Computed values

HSE12 gives Pb2Si2CGe3 (Cmm2) a density of states N(E) averaged over approximately EF ± 0.2 eV of 0.270 states/eV per atom.

vdW-DF-cx gives Sr2NF (Fd-3m) (remark: doubtful: it includes the strain energy of another functional's geometry) a ΔHf of -2.3 eV per atom.